Crystal, Symmetry, Case, Theory, Remark, Result
monoclinic Al₅GeH₁₈, No. 8, intermediate pair, rSCAN, doubtful: it includes the strain energy of another functional's geometry, pair binding energy (negative = bound) -0.643 eV
hexagonal boron nitride (BN), No. 187, "neutral Bᵢ, nitrogen-rich, 48 atoms/cell", DFT (r2SCAN), doubtful: it includes the strain energy of another functional's geometry, E_form 8.82 eV
Au4PbSiP4, Amm2, -, DFT-LDA, -, calculated E_gap 0.00 eV
tetragonal ferrous sulfide (FeS), No. 129, "two-dimensional crystal, 1 ML", PBE+D3(BJ), -, energy of cleavage 0.49 J m-2